Calculated properties

PBEsol gives an ordered substitutional alloy with B occupying 1/32 of the Si sites in Si (space group No. 227) (neutral Si31B supercell, space group I-43m, (111)[11-2] shear, all other stress components relaxed) (remark: not checked against measurements; earlier instabilities weren't tested) an ideal shear strength (first peak of the true stress) of 6.82 GPa, an engineering shear strain at the peak stress of 28 % and a change in the ideal shear strength from the pure host's of 1.8 %.
HSE06 on r²SCAN geometries predicts that Ge (space group No. 227) (fully relaxed (111)[1-10] shear deformation) (remark: the same calculation in r2SCAN missed its lab check; a rough estimate, from a coarse k-mesh) has an ideal shear strength (estimated at r2SCAN's peak strain) of 7.72 GPa.
HSE06 on r²SCAN geometries gives SiC (space group No. 186) (polytype 4H, shear plane (10-11), shear direction [-12-10], other σij = 0) (remark: the same calculation in r2SCAN missed its lab check) an ideal shear strength (estimated at r2SCAN's peak strain) of 39.6 GPa.
r2SCAN predicts that Mo (space group No. 229) (fully relaxed (112)[-1-11] shear deformation) (remark: this method missed its lab check) has an ideal shear strength (first peak of the true stress) of 16.5 GPa and a ratio of the ideal strength to the shear modulus of 0.122.
RPBE gives the indium phosphide InP (space group No. 216) (fully relaxed (001)[110] shear deformation) (remark: the same calculation in r2SCAN missed its lab check) an ideal shear strength (first peak of the true stress) of 8.19 GPa.
PBEsol gives Au (space group No. 225) (fully relaxed (111)[11-2] shear deformation) (remark: the same calculation in r2SCAN missed its lab check; so low a stress is rough, and there may be a later peak) an ideal shear strength (first peak of the true stress) of 0.72 GPa.
PBEsol gives the zirconium boride ZrB2 (space group No. 191) (AlB2-type crystal, [11-2-3] shear loading on (11-22), cell otherwise free to relax) (remark: the same calculation in r2SCAN missed its lab check; in r2SCAN an instability sets in before the peak) an ideal shear strength (first peak of the true stress) of 47.0 GPa.
PBEsol predicts that the aluminum nitride AlN (space group No. 186) (wurtzite phase, under pure shear stress on the (11-20) plane in the [0001] direction) (remark: the same calculation in r2SCAN missed its lab check; in r2SCAN an instability sets in before the peak) has an ideal shear strength (first peak of the true stress) of 24.2 GPa.
RPBE predicts that an ordered substitutional alloy with Mg occupying 1/8 of the Ga sites in gallium arsenide GaAs (space group No. 216) (neutral Ga7MgAs8 supercell, space group F-43m, (111)[11-2] shear, all other stress components relaxed) (remark: not checked against measurements; earlier instabilities weren't tested) has an ideal shear strength (first peak of the true stress) of 4.14 GPa, an engineering shear strain at the peak stress of 30.2 % and a change in the ideal shear strength from the pure host's of -21.8 %.
r2SCAN predicts that an ordered substitutional alloy with Al occupying 1/6 of the Ga sites in gallium nitride GaN (space group No. 186) (hexagonal wurtzite, P31m-symmetric Ga5AlN6 cell with no net charge, shear deformation in the (10-10)[-12-10] system, otherwise stress-free) (remark: not checked against measurements; earlier instabilities weren't tested) has an ideal shear strength (first peak of the true stress) of 20.9 GPa, an engineering shear strain at the peak stress of 28 % and a change in the ideal shear strength from the pure host's of 0.9 %.